Simulation summary

With DFT (LDA), we obtain for a sheet of NaGaSSe an electronic density of states near the Fermi level (within about 0.2 eV) of 1.260 states/eV per atom. Calculations on aluminum monophosphide (space group P63/mmc, No. 194) (at 2 GPa, starting from the P63/mmc structure) with LDA (VWN) (remark: doubtful) yield an electronic density of states near the Fermi level (within about 0.2 eV) of 0.079 states/eV per atom. With DFT (r2SCAN), we obtain for WTeS6 (space group R-3, No. 148) an electronic density of states near the Fermi level (within about 0.2 eV) of 0.463 states/eV per atom. With DFT (PBE), we obtain for PtSiCSn (space group P3m1, No. 156) an electronic density of states near the Fermi level (within about 0.2 eV) of 0.418 states/eV per atom. With rSCAN, we obtain for palladium diselenide (space group P63/mmc, No. 194) (under 3 GPa) an electronic density of states near the Fermi level (within about 0.2 eV) of 0.535 states/eV per atom. With DFT (PBE), we obtain for L12 ScPt3 (space group Pm-3m, No. 221) an electronic density of states near the Fermi level (within about 0.2 eV) of 0.712 states/eV per atom and a ⟨v_F⟩ of 3.781 10⁵ m/s. Calculations on NaNiFeAs2 (space group I-4m2, No. 119) with DFT (PBEsol) yield an electronic density of states near the Fermi level (within about 0.2 eV) of 0.497 states/eV per atom. Calculations on Zr2Ti2VN5 (space group R3m) with revTPSS yield an electronic density of states near the Fermi level (within about 0.2 eV) of 0.466 states/eV per atom. Calculations on Co3PdSi4 (space group R3, No. 146) (under 16 GPa) with DFT (PBEsol) yield an electronic density of states near the Fermi level (within about 0.2 eV) of 0.398 states/eV per atom. Calculations on SrHg2SnO5 (space group P3m1, No. 156) with r²SCAN+D3(BJ) (remark: doubtful) yield an electronic density of states near the Fermi level (within about 0.2 eV) of 0.046 states/eV per atom. With DFT (PBEsol), we obtain for Ti5C2N3 (space group I4/mmm) (+1% biaxial strain in the (110) plane, other dimensions held) an electronic density of states near the Fermi level (within about 0.2 eV) of 0.342 states/eV per atom, a strain energy per atom of 4.125 meV atom⁻¹ and an average in-plane stress (tensile positive) of 6.945 GPa. With DFT (LDA), we obtain for W2Mo5 (space group C2/m, No. 12) (-1% uniaxial deformation along [001]) an electronic density of states near the Fermi level (within about 0.2 eV) of 0.572 states/eV per atom. With WC, we obtain for PdFe2 (space group Immm) an electronic density of states near the Fermi level (within about 0.2 eV) of 0.916 states/eV per atom, a ⟨v_F⟩ of 3.273 10⁵ m/s, a spin polarization near the Fermi level of -67.05 % and a maximum atom-resolved spin moment of 2.752 Bohr magnetons. With SCAN, we obtain for CoFePt2Ni4 (space group Pmmm) (+1.6% biaxial strain in the (001) plane) an electronic density of states near the Fermi level (within about 0.2 eV) of 0.639 states/eV per atom, a spin polarization near the Fermi level of -52.83 % and a maximum atom-resolved spin moment of 3.256 Bohr magnetons. With DFT (PBEsol), we obtain for Sn2HfRuO6 (space group I4/m) an electronic density of states near the Fermi level (within about 0.2 eV) of 0.365 states/eV per atom, a spin polarization near the Fermi level of -59.20 % and a maximum atom-resolved spin moment of 1.271 Bohr magnetons. Calculations on TiNbCSi (space group R3m, No. 160) (under 6 GPa) with LAK yield an electronic density of states near the Fermi level (within about 0.2 eV) of 0.529 states/eV per atom and a ⟨v_F⟩ of 4.696 10⁵ m/s. Calculations on ZrTa2NbN4 (space group Cmmm, No. 65) (under 4.5 GPa) with DFT (PBE) yield an electronic density of states near the Fermi level (within about 0.2 eV) of 0.382 states/eV per atom. With DFT (PBE), we obtain for Sr2BiNbO6 (space group P4/mmm) an electronic density of states near the Fermi level (within about 0.2 eV) of 0.137 states/eV per atom. With DFT (LDA), we obtain for a 2D slab of ordered Hf0.75Ti0.25Te2 (remark: doubtful) an electronic density of states near the Fermi level (within about 0.2 eV) of 0.297 states/eV per atom. With DFT (r2SCAN), we obtain for Fe3Pt (space group P4/mmm, No. 123) (with the lattice vectors of Fe3Co) an electronic density of states near the Fermi level (within about 0.2 eV) of 0.644 states/eV per atom, a ⟨v_F⟩ of 3.982 10⁵ m/s, a spin polarization near the Fermi level of -64.76 % and a maximum atom-resolved spin moment of 2.860 Bohr magnetons. Measurements on unstrained Fe3Pt (Cu3Au type, Pm-3m) find an ordered moment of 2.7 μB (for Fe, 4.2 K, atomically ordered). With MS2, we obtain for RuCoNiSi6 (space group Imm2, No. 44) (under 8 GPa) an electronic density of states near the Fermi level (within about 0.2 eV) of 0.300 states/eV per atom. Calculations on Ru2Rh3Co3 (space group P3m1) (+3% biaxial strain in the (0001) plane, other dimensions held) with DFT (PBEsol) yield an electronic density of states near the Fermi level (within about 0.2 eV) of 1.287 states/eV per atom, a spin polarization near the Fermi level of -26.92 %, a maximum atom-resolved spin moment of 1.902 Bohr magnetons and an average in-plane stress (tensile positive) of 16.48 GPa. Calculations on CsCl-type VMn with DFT (PBEsol) (remark: doubtful) yield an electronic density of states near the Fermi level (within about 0.2 eV) of 0.357 states/eV per atom. Calculations on ordered Hf0.5Zr0.5N (space group Pmmn, No. 59) with DFT (PBE) yield an electronic density of states near the Fermi level (within about 0.2 eV) of 0.241 states/eV per atom.